C substituting for Si close to the interface of SiO$_{2}$ with the polar 4H-SiC surfaces, 1.3 Å inside the a-SiO$_{2}$ layer, measured from interface 2 with the C-face (000-1) of 4H-SiC, site bonded to 4 O atoms by HISS (remark: one site in one model; the same calculation in HSE06 missed its lab check) → position of the +2/0 charge transition level relative to the valence-band maximum of 4H-SiC 0.23 eV
interstitially incorporated C close to where the Al$_{2}$O$_{3}$ film meets the 4H-SiC(0001) substrate, 2.8 Å into the amorphous Al2O3 from interface 1, the Si face, (0001), of 4H-SiC against Al2O3, bonded to 1 Al + 2 O at charge +2, bonded to 2 Al + 1 H + 1 O at charge -2 by r2SCAN (remark: one site in one model; a metastable level in HSE06; its depth differs with its charge; the same calculation in HSE06 missed its lab check) → position of the +2/+1 charge transition level relative to the valence-band maximum of 4H-SiC 0.57 eV